DFT results

When Al on Ge's site next to Al on Ge's site in rutile GeO2 (P42/mnm) (charge 0, spin 1, about Cs symmetry, nucleus: O with 2 Ge at 1.88 Å and 1 Al at 1.89 Å, 2.65 Å from the atom with the most spin, mean of 2 alike) is calculated with DFT-HSE06, the local p-channel spin population (PAW-sphere projection) is 0.044 electrons.
We ran DFT-HSE06 on F incorporated on the O sublattice paired with Zr incorporated on the Al sublattice in alpha-Al2O3 (R-3c) (charge -1, spin 1/2, about C1 symmetry, nucleus: O with 4 Al at 1.88 to 1.98 Å, 3.3 Å from the atom with the most spin) and found that its local p-channel spin population (PAW-sphere projection) is 0.022 electrons.
When Sc incorporated on the Al sublattice paired with Ti incorporated on the Al sublattice in wurtzite AlN (charge 0, spin 1/2, about Cs symmetry, nucleus: N with 2 Al at 1.85 Å, 1 Sc at 2.03 Å and 1 Ti at 2.03 Å, 2.03 Å from the atom with the most spin) is calculated with DFT-HSE06, the local p-channel spin population (PAW-sphere projection) is 0.003 electrons.
When Cr incorporated on the Si sublattice in Si2N2O (Cmc21) (charge 0, spin 1, about C1 symmetry, nucleus: N with 2 Si at 1.71 Å and 1 Cr at 1.83 Å, 1.83 Å from the atom with the most spin) is calculated with DFT-HSE06, the local p-channel spin population (PAW-sphere projection) is -0.005 electrons.
When La incorporated on the Zr sublattice paired with a vacant O site in zircon-type ZrSiO4 (charge +2, spin 1/2, about C1 symmetry, nucleus: O with 1 Si at 1.64 Å and 2 Zr at 2.13 to 2.28 Å, 2.7 Å from the atom with the most spin) is calculated with DFT-HSE06 (remark: the defect's images may have set the spin's place), the local p-channel spin population (PAW-sphere projection) is 0.011 electrons.
We ran DFT-HSE06 on Hf incorporated on the Zr sublattice paired with Ti incorporated on the Zr sublattice in baddeleyite (ZrO2) (charge -1, spin 1/2, about C1 symmetry, nucleus: O with 2 Zr at 2.01 to 2.12 Å and 1 Ti at 2.05 Å, 2.05 Å from the atom with the most spin) and found that its local p-channel spin population (PAW-sphere projection) is -0.001 electrons.
We ran DFT-HSE06 on Ta incorporated on the Hf sublattice paired with N in an interstitial position in monoclinic HfO2 (P21/c) (charge -3, spin 1/2, about C1 symmetry, nucleus: O with 3 Hf at 2.04 to 2.19 Å, part of the defect, 3.21 Å from the atom with the most spin) and found that its local p-channel spin population (PAW-sphere projection) is 0.020 electrons.
When a Si-on-Hf antisite paired with a Si-on-Hf antisite in hafnon (HfSiO4) (charge -1, spin 1/2, about C1 symmetry, nucleus: O with 2 Si at 1.66 to 1.67 Å and 1 Hf at 2.31 Å, 1.67 Å from the atom with the most spin) is calculated with DFT-HSE06 (remark: this charge is never the stable one), the local p-channel spin population (PAW-sphere projection) is 0.027 electrons.